First-principles data

Within r2SCAN, C$_{i}$ migration in V$_2$N (divanadium nitride) in P-31m (on the way C takes a site of N and pushes that atom out, at the highest saddle for diffusion along [001], C next to 6 V, host N displaced off the lattice sites) is found to have a nearest C–V separation of 1.98 Å and an off-center displacement of C from the vacancy at the nearest ideal N site of 0.09 Å.